- BaBi3O4SeI (space group P4/nmm), gap: own, wavelength: 248, period: 100, width: 30, height: 150: Meep, on r²SCAN with the gap of VASP's r²SCAN wire-grid extinction ratio at 248 nm 38.1 dB, wire-grid transmittance at 248 nm 43 %
- InSbS3 (space group R3m): r²SCAN+rVV10 shear modulus 16 GPa, Young's modulus 43 GPa